Computed values

We ran transition-state theory on r2SCAN+rVV10 on Au adatom (single, isolated) on monolayer h-BN (remark: this method missed its lab check on barriers; the prefactor is assumed, and may be tenfold off) and found that its rate per path of hopping in the easiest direction (25 °C) is 1.3e+11 s⁻¹ and its rate per path of hopping in the easiest direction (100 °C) is 3.5e+11 s⁻¹.
When Ir/Au(111) (single adatom, 3% biaxial compression) is calculated with transition-state theory on PBEsol with r2SCAN+rVV10's prefactor (remark: not checked against measurements; functionals disagree on its spin; only a scale, as the barrier is under 3 kT), the rate per path of hopping in the easiest direction (250 °C) is 1.9e+11 s⁻¹ and the rate per path of hopping in the easiest direction (400 °C) is 3.5e+11 s⁻¹.
We ran transition-state theory on RPBE with r2SCAN+rVV10's prefactor on a single palladium atom on the (100) face of copper (remark: the same calculation in r2SCAN+rVV10 missed its lab check on barriers) and found that its rate per path of hopping in the easiest direction (25 °C) is 37 s⁻¹, its rate per path of hopping in the easiest direction (100 °C) is 5800 s⁻¹, its rate per path of hopping in the easiest direction (250 °C) is 1.8e+06 s⁻¹ and its rate per path of hopping in the easiest direction (400 °C) is 4.5e+07 s⁻¹.
We ran transition-state theory on PBEsol with r2SCAN+rVV10's prefactor on a single S adatom on monolayer 1T-ZrS2 (remark: the same calculation in r2SCAN+rVV10 missed its lab check on barriers) and found that its rate per path of hopping in the easiest direction (25 °C) is 47000 s⁻¹, its rate per path of hopping in the easiest direction (100 °C) is 2.2e+06 s⁻¹, its rate per path of hopping in the easiest direction (250 °C) is 1.8e+08 s⁻¹ and its rate per path of hopping in the easiest direction (400 °C) is 2.1e+09 s⁻¹.
We ran transition-state theory on rev-vdW-DF2 with r2SCAN+rVV10's prefactor on an isolated V adatom on H-covered Ru(0001) (1 ML H, fcc sites) (remark: the same calculation in r2SCAN+rVV10 missed its lab check on barriers) and found that its rate per path of hopping in the easiest direction (25 °C) is 0.44 s⁻¹, its rate per path of hopping in the easiest direction (100 °C) is 200 s⁻¹, its rate per path of hopping in the easiest direction (250 °C) is 210000 s⁻¹ and its rate per path of hopping in the easiest direction (400 °C) is 9.9e+06 s⁻¹.
When a single Ag adatom on Mo(100) is calculated with transition-state theory on r2SCAN+rVV10 with PBEsol's prefactor (remark: this method missed its lab check on barriers; the slab's magnetism may be an artefact), the rate per path of hopping in the easiest direction (25 °C) is 42000 s⁻¹, the rate per path of hopping in the easiest direction (100 °C) is 1.4e+06 s⁻¹, the rate per path of hopping in the easiest direction (250 °C) is 7.8e+07 s⁻¹ and the rate per path of hopping in the easiest direction (400 °C) is 7.2e+08 s⁻¹.
We ran transition-state theory on r2SCAN+rVV10 on an isolated Cu adatom on clean anatase TiO$_{2}$(101) (remark: this method missed its lab check on barriers) and found that its rate per path of hopping in the easiest direction (25 °C) is 1e-07 s⁻¹, its rate per path of hopping in the easiest direction (100 °C) is 0.00079 s⁻¹, its rate per path of hopping in the easiest direction (250 °C) is 21 s⁻¹ and its rate per path of hopping in the easiest direction (400 °C) is 6100 s⁻¹.
When a single Bi atom adsorbed on monolayer MoSe$_{2}$ is calculated with transition-state theory on rev-vdW-DF2 with r2SCAN+rVV10's prefactor (remark: the same calculation in r2SCAN+rVV10 missed its lab check on barriers; a closer site of lower spin may have been missed; only a scale, as the barrier is under 3 kT), the rate per path of hopping in the easiest direction (25 °C) is 9.7e+10 s⁻¹, the rate per path of hopping in the easiest direction (100 °C) is 1.3e+11 s⁻¹, the rate per path of hopping in the easiest direction (250 °C) is 1.9e+11 s⁻¹ and the rate per path of hopping in the easiest direction (400 °C) is 2.4e+11 s⁻¹.